First-principles data

At the PBE0 level, Cd$_8$S$_6$TeSe in Pm (remark: doubtful: it includes the strain energy of another functional's geometry) shows a mixing enthalpy with respect to R3m Cd$_4$S$_3$Te and R3m Cd$_4$S$_3$Se of 0.671 meV/atom.